First-principles data

crystal, case, method, remark, result
a-InGaZnO4 functionalized with OH at 6.9 groups/nm², "surface In atom (bonded to 4 O, and to Cl of the adsorbate; 1.3 Å below the adsorbate-free surface's top heavy atom) beside reacted HCl (split into Cl (on In) and H (on O)), coverage = 0.86/nm2", r2SCAN on r2SCAN+rVV10 geometries, "one small patch, and a learned potential made the glass; the surface is metastable, as it has a lower form; other products may be lower", "Bader charge of In (ground state) 1.89 e; Bader charge of In (with the core hole, counting its charge) 2.30 e"
SiO2 (amorphous) with 2.1 × 10¹⁴ OSiMe3/cm² and 2.1 × 10¹⁴ OH/cm², "etch step (*O)3Si(OH) + HF(g) → (*O)3SiF + H2O(g) (HF replacing OH), four-coordinate Si site, Si-O = 1.60/1.61/1.62/1.65 Å in the initial state, 1.62 Å bond dissociates, 1.45 nm² periodic cell", transition-state theory on r2SCAN+rVV10, this method missed its lab check on barriers; one patch of a glass that a learned potential made; one site of one small amorphous model, "log10 of the rate of crossing the barrier in s⁻¹ (from the gas at 1 Torr, per free site, 25 °C) -7.2; log10 of the rate of crossing the barrier in s⁻¹ (from the gas at 1 Torr, per free site, 250 °C) -3.2; log10 of the rate of crossing the barrier in s⁻¹ (from the gas at 1 Torr, per free site, 600 °C) -1.0; log10 of the rate constant of crossing the barrier in s⁻¹ (from the adsorbed state, 25 °C) -6.0; log10 of the rate constant of crossing the barrier in s⁻¹ (from the adsorbed state, 250 °C) 1.7; log10 of the rate constant of crossing the barrier in s⁻¹ (from the adsorbed state, 600 °C) 5.8"